Q: What does HSE give for Mg2SiS4 (I-42m)?
A: The calculated bandgap is 4.77 eV.

Q: What does r2SCANh give for SrCdAsH (R-3m)?
A: The calculated bandgap is 1.79 eV.